Computed values

β-GaSe (external pressure of 0.5 GPa) was studied in PBE+D3(BJ), where its harmonic average of the effective mass of holes over crystal directions equals 0.207 mₑ. Experiment gives GaSe (hexagonal, P63/mmc) at ambient pressure a hole mass of 0.2 m_e (along c).

Pb4SSeTe2 in Pmm2, no. 25 ((001) biaxial strain, ε = +1.6%) was studied in optB86b-vdW, where its harmonic average of the effective mass of holes over crystal directions equals 0.135 mₑ.

Within r2SCAN+D3(BJ), InPS2Te2 in C2 (-1% biaxial strain in the (001) plane) is found to have a harmonic average of the effective mass of holes over crystal directions of 0.657 mₑ.

LiYF$_4$ in R$\bar{3}$m was studied in WC (remark: doubtful), where its harmonic average of the effective mass of holes over crystal directions equals 5.027 mₑ.

Within GGA-PBE, Mg$_3$PAs in Cmme is found to have a harmonic average of the effective mass of holes over crystal directions of 0.475 mₑ.

Within r2SCAN+rVV10, Sr$_2$BiNbO$_6$ in Amm2 is found to have a harmonic average of the effective mass of holes over crystal directions of 1.289 mₑ.

BaCaHf2O6 in P4/mmm was studied in r²SCAN (remark: doubtful), where its harmonic average of the effective mass of holes over crystal directions equals 1.280 mₑ.

Within GGA-PBE, ordered AlAs$_{0.8}$Sb$_{0.2}$ in R3m (lattice parameters set to Ga$_5$As$_4$Sb values) is found to have a harmonic average of the effective mass of holes over crystal directions of 0.262 mₑ.

Within GGA-PBE, ordered Sc$_{0.8}$Ga$_{0.2}$N in C2/m is found to have a harmonic average of the effective mass of holes over crystal directions of 0.439 mₑ.

Within r2SCAN+rVV10, Hf2ZrO6 in P-3m1 is found to have a harmonic average of the effective mass of holes over crystal directions of 0.709 mₑ.

ZrGeO$_4$ in P$\bar{4}$m2 was studied in rSCAN (remark: doubtful), where its harmonic average of the effective mass of holes over crystal directions equals 1.573 mₑ.

Within r²SCAN, LaNbO$_4$ in P$\bar{4}$m2 (lattice parameters set to YNbO$_4$ values) (remark: doubtful) is found to have a harmonic average of the effective mass of holes over crystal directions of 1.170 mₑ.

Ba2PbHfO6 in P4/mmm was studied in GGA-PBE (remark: doubtful), where its harmonic average of the effective mass of holes over crystal directions equals 1.340 mₑ.

ordered Zr$_{0.25}$Ti$_{0.75}$O$_2$ in C222 (+1.2% shear deformation between [100] and [010]) was studied in GFN1-xTB (tight binding) (remark: doubtful: the cells may differ in a second way, such as a distortion that only some of them made, so their differences needn't come from the stated change), where its harmonic average of the effective mass of holes over crystal directions equals 3.651 mₑ, its strain energy equals -0.755 meV atom⁻¹ and its shear stress equals -0.026 GPa.

Within GLLB-SC, Al$_2$O$_3$ in R3m (under uniaxial strain of +1.2% in the [0001] direction) is found to have a harmonic average of the effective mass of holes over crystal directions of 0.930 mₑ.

Within LDA, W3MoSe8 in Imm2 (-1% biaxial strain in the (001) plane) is found to have a harmonic average of the effective mass of holes over crystal directions of 0.806 mₑ.